First-principles data

Formula, System, Functional, Remark, Midgap formation energy [eV], Favored charge state for the Fermi level at the gap center [e]
3R-MoS2, "Mg interstitial defect (Mg_i), μi = μi(pure element) for every species", r²SCAN+rVV10 with HSE06 band edges, a lower state may be missing; not checked against measurements, -0.35, 2